With r²SCAN+U, we obtain for Ba3FeTa2O9 (C2/m) a largest spin moment within a sphere of 3.51 μB. Calculations on PbOs2O2Cl6 (Immm) with r²SCAN+rVV10 yield an electron effective mass of 0.35 m_e. Calculations on FeCr2O4 (Cmcm) with r²SCAN+U yield an electrons per atom (filled shells, Fe 3d) of 6.2, a band centre from the valence band top (filled shells, Fe 3d) of -4.10 eV, an electrons per atom (filled shells, Cr 3d) of 4.1, a band centre from the valence band top (filled shells, Cr 3d) of -3.44 eV, an electrons per atom (filled shells, O 2p) of 5.1 and a band centre from the valence band top (filled shells, O 2p) of -4.80 eV. Calculations on GaBr2F (Pnna) with r²SCAN+rVV10 yield a field gradient Vzz (Ga) of -11.0 ×10²¹ V/m², a field gradient's asymmetry (Ga) of 0.76, a quadrupole coupling size (Ga) of 45.4 MHz, a highest NQR line (Ga) of 24.8 MHz, a field gradient Vzz (Br) of 48.7 ×10²¹ V/m² and a field gradient's asymmetry (Br) of 0.05. With DFT (r2SCAN), we obtain for Cs2TlGa3F12 (R-3m) an electrons per atom (filled shells, Ga 4s) of 0.4, a band centre from the valence band top (filled shells, Ga 4s) of -6.70 eV, an electrons per atom (filled shells, Ga 4p) of 0.6, a band centre from the valence band top (filled shells, Ga 4p) of -4.71 eV, an electrons per atom (filled shells, F 2p) of 5.6 and a band centre from the valence band top (filled shells, F 2p) of -3.06 eV. With DFT (r2SCAN), we obtain for Pd4Cu5As (C2/m) a reflectance (450 nm) of 53 %, a reflectance (550 nm) of 59 %, a reflectance (633 nm) of 64 % and a reflectance (650 nm) of 64 %. With DFT (r2SCAN), we obtain for Ca2GaSn (P21/m) a colour CIELAB (L*) of 74, a colour CIELAB (a*) of 1, a colour CIELAB (b*) of 1 and a colour CIELAB (C*) of 1. Calculations on Y4RhTe2Se (P2/m) with r²SCAN+rVV10 (remark: metallic, and in good metals electrons carry most of the heat) yield a bulk over shear modulus of 1.93, a longitudinal sound speed of 4.30 km/s, a transverse sound speed of 2.38 km/s, a mean sound speed of 2.65 km/s, a Debye temperature of 265 K and a minimum lattice thermal conductivity of 0.57 W/(m K). Calculations on LaSbO4 (P21/c) with DFT (r2SCAN) yield a quadrupole coupling size (Sb) of 48.2 MHz and a highest NQR line (Sb) of 13.1 MHz. Calculations on Zr3Pd3Al2 (P63/mcm) with DFT (r2SCAN) yield an interband ε2 (3 eV) of 13 and an interband ε2 (5 eV) of 9.7. Calculations on NiMn2(PO4)3 (C2) with r²SCAN+U yield a hole mass (along c) of 1.6 m_e and a hole mass (along b) of 2.2 m_e. With DFT (r2SCAN), we obtain for CaIrF6 (R-3) an electron density of states mass of 5.7 m_e, an effective density of conduction states at 300 K of 3.4e+20 per cm³, a distance to the next conduction band of its spin of 2.90 eV, a distance to the conduction bottom of the other spin of 2.72 eV, a hole mass of 13 m_e and a hole density of states mass of 17 m_e.